Formula  Case  Method  Result
sphalerite-type cadmium telluride  cobalt-for-cadmium substitution  DD-RSH-CAM  Co–Te nearest-neighbour bond length for charge 0 2.72 Å; Co dopant offset from the lattice site at q = 0 0.05 Å
α-arsenic telluride  cobalt-for-arsenic substitution, at the 4i position with 6 Te nearest neighbours at 2.88 Å on average  HSE06 hybrid DFT  Co–Te nearest-neighbour bond length for charge 0 2.53 Å; Co dopant offset from the lattice site at q = 0 0.14 Å; Co–Te nearest-neighbour bond length for charge -1 2.70 Å; Co dopant offset from the lattice site at q = -1 0.10 Å